With harmonic transition-state theory on r2SCAN+rVV10//rev-vdW-DF2, we obtain for the surface reaction SiClCH₂CHCH₂_ads → CH₂CHCH₂_ads + SiCl_ads on CoSi₂(111), Si termination (remark: the same calculation in rev-vdW-DF2 missed its lab check on barriers) a log10 of the forward rate constant in s⁻¹ (200 °C) of 0.8, a log10 of the forward rate constant in s⁻¹ (300 °C) of 3.2, a log10 of the forward rate constant in s⁻¹ (400 °C) of 4.9 and a log10 of the backward rate constant in s⁻¹ (300 °C, per site at unit coverages) of 1.3.

Calculations on gaseous CdF⁺ (singlet, cation of: cadmium monofluoride) with ωB97X-D3(BJ) yield a zero-point energy of 0.039 eV and a harmonic wavenumber of 628 cm-1.

With LAK on r2SCAN geometries, we obtain for an O atom (bonded to 3 In; 1.81 Å from the defect) at interstitial H (charge +1; as a hydroxyl; nearest metals Ga at 2.4 Å, In at 2.5 Å, In at 2.7 Å, In at 2.9 Å and In at 3.0 Å) in am-InGaZnO₄ (remark: such values missed their lab check; a learned potential made the glass) a quadrupole coupling C_Q of ¹⁷O of 3.50 MHz.

Calculations on the reaction Mo(HN(CH3)2)(N(CH3)2)2N* → Mo(N(CH3)2)2N* + HN(CH3)2* on Mo/N-terminated β-Mo2N(001) with rev-vdW-DF2 (remark: this method puts whole depositions too far uphill) yield a reaction energy (each species adsorbed separately) of -0.38 eV.